First-principles data

1. gas-phase reaction Sr(NEt2)2 → SrH(NEt2) + EtN=CHMe: transition-state theory on PBE0-D3(BJ) (remark: not checked against measurements; the saddle lies below the separated products) log10 of the high-pressure rate constant in s⁻¹ (200 °C) 2.0